{"compound": "clean Mo(110) surface after addition of 4.8 N/nm²", "system": "recoil ejection of MoN from the surface, kick along the outward normal to the group MoN as a whole with ligands that it shared with its neighbours, which has 10 Mo-Mo, 1 Mo-N and 2 N-Mo bonds to the surface and whose Mo lies 0.94 Å below the highest atom, 0.84 nm² cell at 0 K, one trajectory after a recoil of 10.92 eV", "method": "r2SCAN molecular dynamics", "ΔPE at 13.41 fs [eV]": 1.65, "ΔPE at 26.62 fs [eV]": 2.94, "ΔPE at 43.37 fs [eV]": 3.53, "ΔPE at 59.32 fs [eV]": 5.29, "ΔPE at 78.97 fs [eV]": 6.26, "ΔPE at 104.23 fs [eV]": 7.57}
{"compound": "OH,H-passivated GaN(10-10) (1 OH per outermost Ga, 1 H per outermost N)", "system": "recoil ejection of Ga(OH) from the surface, kick along the outward normal to the group Ga(OH) as a whole, which has 3 Ga-N bonds to the surface and whose Ga lies 2.15 Å below the highest atom, 0.99 nm² cell at 0 K, one trajectory after a recoil of 12.06 eV", "method": "r2SCAN molecular dynamics", "ΔPE at 139.3 fs [eV]": 8.72}
{"compound": "clean W(110) surface after addition of 7.1 F/nm²", "system": "recoil ejection of WF2 from the surface, kick along the outward normal to the group WF2 as a whole with ligands that it shared with its neighbours, which has 10 W-W and 3 F-W bonds to the surface and whose W lies 1.55 Å below the highest atom, 0.85 nm² cell at 0 K, one trajectory after a recoil of 12.25 eV", "method": "r2SCAN molecular dynamics", "ΔPE at 16.32 fs [eV]": 1.60, "ΔPE at 33.66 fs [eV]": 3.46, "ΔPE at 54.76 fs [eV]": 5.19, "ΔPE at 79.75 fs [eV]": 6.44, "ΔPE at 108.87 fs [eV]": 7.40, "ΔPE at 141.99 fs [eV]": 8.27}
{"compound": "bare Si(100), with buckled dimers (p(2×2))", "system": "one impact of a neutral 35 eV Ar atom, incident along the normal, aimed at a point 0.1 Å from the middle of the widest gap between the top atoms, on a line that passes 2.00 Å from Si 1.4 Å below the top and 0.10 Å from Si 2.7 Å below the top, slab at 0 K, depths below the host's highest atom, negative above it", "method": "r2SCAN molecular dynamics", "remark": "one trajectory, not a mean", "ΔPE at 1 fs [eV]": -0.02, "ΔPE at 6 fs [eV]": 0.05, "ΔPE at 11 fs [eV]": 0.38, "ΔPE at 16.1 fs [eV]": 1.56, "ΔPE at 21.3 fs [eV]": 5.09, "ΔPE at 26.9 fs [eV]": 11.95}
{"compound": "hydroxylated monoclinic HfO2(-111), with 2.3 terminal OH and 2.3 bridging OH per nm², after adding 3.1 HF per nm²", "system": "one impact of a neutral 25 eV Ar atom, incident along the normal, aimed at a point 0.1 Å from the highest Hf atom, on a line that passes 0.69 Å from F 0.3 Å above the top and 0.10 Å from Hf 1.6 Å below the top, slab at 0 K, depths below the host's highest atom, negative above it", "method": "r2SCAN molecular dynamics", "remark": "the total energy wasn't well conserved; one trajectory, not a mean", "ΔPE at 1.2 fs [eV]": -0.02, "ΔPE at 7.1 fs [eV]": 0.11, "ΔPE at 13 fs [eV]": 1.56, "ΔPE at 20.4 fs [eV]": 7.57, "ΔPE at 29.8 fs [eV]": 5.29, "ΔPE at 42 fs [eV]": 9.10}
{"compound": "clean Al(111) surface after addition of 3.6 Cl/nm²", "system": "recoil ejection of AlCl from the surface, kick along the outward normal to the group fragment of 1 Al and 1 Cl as a whole with ligands that it shared with its neighbours, which has 8 Al-Al and 1 Cl-Al bonds to the surface and whose Al lies 3.55 Å below the highest atom, 0.83 nm² cell at 0 K, one trajectory after a recoil of 4.001 eV", "method": "r2SCAN molecular dynamics", "ΔPE at 159.52 fs [eV]": 2.79, "ΔPE at 198.48 fs [eV]": 2.80, "ΔPE at 245.23 fs [eV]": 3.09, "ΔPE at 288.08 fs [eV]": 2.85}
{"compound": "2D MoS2 (one layer) with added Cl at 2.9 nm⁻²", "system": "recoil ejection of MoCl3 from the surface, kick along the outward normal to the group MoCl3 as a whole, which has 2 Mo-S bonds to the surface and whose Mo lies 2.06 Å below the highest atom, 1.40 nm² cell at 0 K, one trajectory after a recoil of 1.534 eV", "method": "r2SCAN molecular dynamics", "ΔPE at 45.73 fs [eV]": 0.48, "ΔPE at 117.92 fs [eV]": 0.95, "ΔPE at 245.32 fs [eV]": 0.80}
{"compound": "fluorinated α-Al2O3(0001), with 15.3 bridging F per nm², then modified (O replaced by 2 F: 2.2 per nm²)", "system": "recoil ejection of AlF from the surface, kick along the outward normal to the group AlF as a whole, which has 4 Al-F bonds to the surface and whose Al lies 1.34 Å below the highest atom, 1.37 nm² cell at 0 K, one trajectory after a recoil of 13.36 eV", "method": "r2SCAN molecular dynamics", "ΔPE at 77.43 fs [eV]": 8.79, "ΔPE at 97.37 fs [eV]": 8.81, "ΔPE at 118.1 fs [eV]": 9.08}